* isolated neutral V–Bi diatomic system, lowest unrestricted SCF solution located: scalar-relativistic r2SCAN ⟨S²⟩ value at R = 0.3 Å 2.00, ⟨S²⟩ value at R = 0.35 Å 0.00, ⟨S²⟩ value at R = 0.4 Å 0.00, ⟨S²⟩ value at R = 0.45 Å 0.12, ⟨S²⟩ value at R = 0.5 Å 0.31, ⟨S²⟩ value at R = 0.6 Å 0.00
* bare molybdenum(110), reaction Mo(CO)6 → Mo(CO)5* + CO* at a full inhibitor layer of pyrrole (bound by pyrrole → C4H4N* + ½ H2; 4.6 per nm²), surface cell area 1.54 nm²: r2SCAN+rVV10 (remark: not checked against measurements; a structure isn't fully relaxed; from a constrained structure, not a true saddle) ΔE<sub>TS</sub> (vs. separated reactants) 3.19 eV, activation energy E<sub>a</sub> referenced to the adsorbed state 3.78 eV, transition-state energy difference between the inhibited and uninhibited surfaces (inhibited − uninhibited, each at its best site) 8.50 eV
* initially bare wurtzite ZnO(10-10), after adsorbing 8.9 H per nm², 1.34 nm² cell: r2SCAN+rVV10 (remark: from a provisional projection) ICOHP(H-Zn), mean for added H bonded to 1 Zn -3.07 eV, average covalent bond order ICOBI between H and Zn for newly added H bonded to 1 Zn 0.56
* Ca and Ge co-doped wurtzite GaN (25% and 25% of cation sites, respectively), fully relaxed Ga<sub>24</sub>Ca<sub>12</sub>Ge<sub>12</sub>N<sub>48</sub> supercell, one special quasi-random structure: r2SCAN+rVV10 effective coordination number of gallium 3.8, mean bond length of gallium atoms 1.956 Å, effective coordination number of calcium 4.0, mean bond length of calcium atoms 2.283 Å, effective coordination number of germanium 3.7, mean bond length of germanium atoms 1.871 Å
* elementary step Co(CO)(NO)* → Co(NO)* + CO* on the Co/Si termination of CoSi(100) in the presence of 15.4 preadsorbed Si atoms/nm², supercell area of 1.17 nm²: RPBE//rev-vdW-DF2 (remark: the clean surface was searched harder than the layer) difference in gas-referenced transition-state energy between the covered and clean surfaces (covered − clean) 0.88 eV
* gas-phase dissociation GeH3(OiPr) → GeH2(OiPr) + H: PBE0-D3(BJ)//ωB97X-D3(BJ) (remark: not checked against measurements) dissociation energy at 0 K 3.34 eV
* aqueous species TaO(OH)<sub>2</sub>–NHTaO(OH)<sub>2</sub>, initial state, bond at the dash not yet attacked: B3LYP-D4/C-PCM Ta–N distance to the leaving group 2.019 Å
* gas-phase dissociative ionization e⁻ + GeMe3(O2CH) → GeMe2(O2CH) + CH3⁺ + 2 e⁻: B2GP-PLYP-D3(BJ)//ωB97X-D3(BJ) (remark: not checked against measurements) thermochemical threshold E<sub>th</sub>(0 K) 13.23 eV
* the reaction COOH* → CO2* + H* on Al-terminated Al3Ti(110): rev-vdW-DF2 (remark: further bonds break past the saddle) d(O–H) at the transition state for the bond being cleaved 1.39 Å, magnitude of the TS imaginary frequency with the slab atoms held fixed 1388 1/cm, Bader charge on the adsorbate in the transition state (net) -2.22 e, E<sub>ZPE</sub>(TS) − E<sub>ZPE</sub>(IS) -0.24 eV
* rhombohedral GeTe, Ta atom occupying a Ge lattice site (Ta<sub>Ge</sub>): DD-RSH-CAM (remark: spin-orbit coupling matters here, and is left out; less sure for a partly filled d or f shell; a charge may not be stable; this method missed its lab check) transition level (3+/+) above E<sub>v</sub> 0.02 eV, transition level (3+/+) below E<sub>c</sub> 0.52 eV
* HfO<sub>2</sub> (Pca2₁), (111) film, biaxial strain ε = 0%, uniform switching, oxygen passing through the cation planes via the Pbcm structure: DFT (PBEsol) (remark: the same calculation in r2SCAN+rVV10 missed its lab check; real films switch at far lower fields) intrinsic coercive field from the maximum slope of the switching path, forward 18.1 MV/cm, E<sub>c</sub>,int from the path's maximum slope, backward direction 18.1 MV/cm
* isolated neutral Ca–Se diatomic system, screened-to-unscreened ratio of the internuclear potential, for the lowest state found: scalar-relativistic r2SCAN (remark: not checked against measurements) Coulomb screening function at an internuclear distance of 0.6 Å 0.0424, Coulomb screening function at an internuclear distance of 0.7 Å 0.0303, Coulomb screening function at an internuclear distance of 0.8 Å 0.0224, Coulomb screening function at an internuclear distance of 0.9 Å 0.0166, Coulomb screening function at an internuclear distance of 1 Å 0.0122, Coulomb screening function at an internuclear distance of 1.1 Å 0.00876
* amorphous In-Ga-Zn-O (In:Ga:Zn = 1:2:1), O atom (bonded to 1 In, 1 Ga and 2 Zn at 1.96 to 2.17 Å), pristine structure from quench run 1: r2SCAN with semicore states (remark: such values missed their lab check; a learned potential made the glass) ¹⁷O C_Q 3.62 MHz
* vapor-phase abstraction reaction of SiH<sub>4</sub> with oxygen atoms producing SiH<sub>3</sub> and OH: transition-state theory with Eckart tunneling on ωB97M-V//ωB97X-D3(BJ) (remark: a structure keeps a stray imaginary mode) log₁₀ of the second-order rate constant (cm³ molecule⁻¹ s⁻¹) in the infinite-pressure limit at 100 °C -11.3, log₁₀ of the second-order rate constant (cm³ molecule⁻¹ s⁻¹) in the infinite-pressure limit at 200 °C -11.1, log₁₀ of the second-order rate constant (cm³ molecule⁻¹ s⁻¹) in the infinite-pressure limit at 300 °C -10.9, log₁₀ of the second-order rate constant (cm³ molecule⁻¹ s⁻¹) in the infinite-pressure limit at 400 °C -10.8
* substitutional Cl_O in the a-SiO<sub>2</sub>-based stack between TaN(001) electrodes, O excess 4.0 nm⁻², distance to the outermost electrode plane 2.5 Å, interface 1, neighbours: 1 Si, 1 Ta, sheet density 8.0×10¹³ cm⁻²: LAK (remark: one site in one model; only its sign was checked against measurements) electron injection barrier shift (positive = EWF increase) -0.42 eV
* Si, B-S pair (B<sub>Si</sub>–S<sub>Si</sub>), charge 0, spin 1/2, about C3v symmetry, nucleus: Si with 1 S at 2.33 Å and 3 Si at 2.34 to 2.37 Å, 4.37 Å from the atom with the most spin, mean of 3 alike: r2SCAN on HSE06 geometries (remark: probably depends on the cell's size; the isotropic part lacks core polarization) ²⁹Si a<sub>iso</sub> -8.27 MHz, ²⁹Si anisotropic HFCC A<sub>aniso</sub> (A∥ = A<sub>iso</sub> + 2A_aniso) -4.42 MHz
* gaseous RhF5, name: rhodium pentafluoride: r2SCAN-D4//ωB97X-D3(BJ) (remark: not checked against measurements) vertical ionisation energy (VIE) 12.06 eV, IE_ad 12.01 eV, EA (vertical) 4.58 eV, electron affinity E(optimized neutral) − E(optimized anion) 5.16 eV, E(neutral) − E(anion) at the anion's equilibrium geometry 5.22 eV
* gas-phase dissociative ionization e⁻ + SbHMe → SbMe + H⁺ + 2 e⁻: PBE0-D3(BJ)//ωB97X-D3(BJ) (remark: not checked against measurements) thermochemical threshold E<sub>th</sub>(0 K) 16.19 eV
* ZrCp(NMe2)3 adsorbed on bare amorphous InGaZnO4, molecular adsorption, coverage 0.86 nm⁻²: rev-vdW-DF2//r2SCAN+rVV10 (remark: not checked against measurements; one small patch, and a learned potential made the glass; at best metastable, as a reacted form is lower in r2SCAN+rVV10) adsorbate binding energy E<sub>b</sub> (more negative = stronger binding) -3.05 eV
* the reaction CH3CHOH* → CH2CHOH* + H* on Ir(111): RPBE//rev-vdW-DF2 (remark: not checked against measurements) ΔE of reaction with adsorbates at infinite separation 0.01 eV
* gas-phase ligand exchange between MoOF<sub>4</sub> and AlH<sub>3</sub> to form MoH(O)F<sub>3</sub> and AlH<sub>2</sub>F: ωB97M-V//ωB97X-D3(BJ) (remark: not checked against measurements) molar reaction enthalpy Δ<sub>r</sub>H at T = 298 K -80.0 kJ mol⁻¹, Gibbs free energy of reaction at 100 °C and 1 bar -90.9 kJ mol⁻¹, Gibbs free energy of reaction at 200 °C and 1 bar -93.8 kJ mol⁻¹, Gibbs free energy of reaction at 300 °C and 1 bar -96.7 kJ mol⁻¹, Gibbs free energy of reaction at 400 °C and 1 bar -99.6 kJ mol⁻¹
* RuAl (space group Pm-3m), interstitial Cl, most stable site, Cl next to 2 Al and 4 Ru: r2SCAN meta-GGA closest Cl-Al contact 2.11 Å, closest Cl-Ru contact 2.23 Å, distance from Cl to the nearest ideal Al lattice site 1.49 Å
* otherwise H-covered Ge(001)-2×1, with its top layer of Si, band of the bend of SiH bonded to Cl and two Ge (the higher in wavenumber of 2 such; one mode per cell) at the reacting site before the step Cl* + H* → HCl(g) (with both atoms from the first of two neighbouring top atoms that aren't dimerised (SiH-Cl and SiH-H); each site atom also has an outer H), 2.6 nm² cell: DFT (PBEsol) (remark: not checked against measurements) integrated IR absorption intensity per cell, polarised along the surface normal 16 km/mol
* MgO, C interstitial (C<sub>i</sub>), neutral charge state, spin magnetic moment 2 μ<sub>B</sub>: HSE06 (partly with r2SCAN force constants) + T-matrix and Boltzmann transport (remark: the same calculation in r2SCAN missed its lab check; leaves out scattering by the defect's spin or reorientation) lattice thermal conductivity (LTC) with 1 × 10^17 defects/cm^3 at room temperature 54.8 W/m-K, lattice thermal conductivity κ<sub>L</sub> (300 K, 1e18 defects/cm³) 54.6 W/m-K, lattice thermal conductivity κ<sub>l</sub> (300 K, 1e19 defects/cm³) 52.5 W/m-K, lattice thermal conductivity κ<sub>L</sub> (300 K, 1e20 defects/cm³) 40.0 W/m-K, κ<sub>L</sub> at room temperature with 1 × 10²¹ defects/cm³ 18.5 W/m-K